First-principles data

Formula  Case  Functional  Remark  Electron barrier shift ΔΦe at the upper interface (nonstoichiometric minus stoichiometric) [eV]
wurtzite Al₀.₆₇Sc₀.₃₃N(0001) film sandwiched between two Pt(111) electrodes under short-circuit boundary conditions  8 cation planes thick, ordered alloy with zigzag chains of the rarer cation, fcc Pt strained to fit the film, abrupt single-domain model, with 1/3 N removed and 1/3 O added for each outermost cation at its top interface, polarized away from the top interface  LDA on r2SCAN+rVV10 geometries  not checked against measurements  0.15
short-circuited TiN(111)/wz-Al₀.₆₇Sc₀.₃₃N(0001)/TiN(111) heterostructure with each electrode terminated by its Ti plane  8 cation planes thick, ordered alloy with zigzag chains of the rarer cation, rock-salt TiN strained to fit the film, single domain, with 1/3 N added for each outermost cation at its top interface, polarized toward the top interface  PBEsol on r2SCAN+rVV10 geometries  not checked against measurements; the electrode is strained by up to 5.6%  -0.16
ferroelectric Pca2_1 Hf₀.₅Zr₀.₅O₂(001) film sandwiched between W(110) electrodes under short-circuit conditions  8 cation planes thick, ordered alloy, bcc W strained to fit the film, abrupt single-domain model, polarization counted from cubic fluorite, with Ti in place of all the outermost cations at its top interface, polarized toward the top interface  r2SCAN+rVV10  not checked against measurements  0.07
shorted PbTiO₃ FeCAP (P4mm phase, (001) orientation) with SrO-terminated SrRuO₃(001) on both sides  17 cation planes thick, ending in TiO2, cubic perovskite SrRuO3 strained to fit the film, abrupt single-domain model, with Hf in place of all the outermost cations at its top interface, polarized toward the top interface  RPBE on r2SCAN+rVV10 geometries  not checked against measurements; sensitive to spin; a band edge is near the Fermi level in r2SCAN+rVV10, so carriers may spill into the film; sensitive to spin in the reference capacitor; carriers spilled into the film in r2SCAN+rVV10, so barriers and fields reflect a pinned band edge, not the interface in the reference capacitor  0.11
ferroelectric Pca2_1 Hf₀.₅Zr₀.₅O₂(001) film sandwiched between Mo(110) electrodes under short-circuit conditions  8 cation planes thick, ordered alloy, bcc Mo strained to fit the film, abrupt single-domain model, polarization counted from cubic fluorite, with 1/2 O removed and 1/2 N added for each outermost cation at its top interface, polarized toward the top interface  LDA on r2SCAN+rVV10 geometries  not checked against measurements  -0.03
(001)-oriented polar orthorhombic Hf₀.₅Zr₀.₅O₂ (space group Pca2_1) between short-circuited titanium-terminated TiN(111) electrodes  8 cation planes thick, ordered alloy, rock-salt TiN strained to fit the film, abrupt single-domain model, polarization counted from cubic fluorite, with 1/6 O removed for each outermost cation at its top interface, polarized toward the top interface  PBEsol on r2SCAN+rVV10 geometries  not checked against measurements; a band edge is near the Fermi level in r2SCAN+rVV10, so carriers may spill into the film; the reference film became distorted at an interface  -0.17
ferroelectric Pca2_1 Hf₀.₅Zr₀.₅O₂(111) film sandwiched between Ru(0001) electrodes under short-circuit conditions  cation-ordered monodomain film of 6 cation layers, hcp Ru strained to the film lattice, sharp interfaces, P relative to cubic fluorite, top interface with 1/2 excess O per terminal cation, P toward the top electrode  r2SCAN+rVV10  not checked against measurements  0.42
ferroelectric t-PbTiO₃(001) (P4mm) between (001)-oriented platinum plates with no voltage across them  17 cation planes thick, ending in TiO2, fcc Pt strained to fit the film, abrupt single-domain model, with Sn in place of all the outermost cations at its top interface, polarized away from the top interface  RPBE on r2SCAN+rVV10 geometries  not checked against measurements  -0.01
shorted BaTiO₃ FeCAP (P4mm phase, (001) orientation) with SrO-terminated SrRuO₃(001) on both sides  17 cation planes thick, ending in TiO2, cubic perovskite SrRuO3 strained to fit the film, abrupt single-domain model, with Hf in place of all the outermost cations at its top interface, polarized toward the top interface  LDA on r2SCAN+rVV10 geometries  not checked against measurements; a band edge may be pinned at the Fermi level  -0.05
wurtzite Al₀.₆₇Sc₀.₃₃N(0001) film sandwiched between two Al(111) electrodes under short-circuit boundary conditions  8 cation planes thick, ordered alloy with zigzag chains of the rarer cation, fcc Al strained to fit the film, abrupt single-domain model, with 1/3 H added for each outermost cation at its top interface, polarized toward the top interface  PBEsol on r2SCAN+rVV10 geometries  not checked against measurements; an electrode reconstructed; an electrode reconstructed in the reference capacitor  -0.22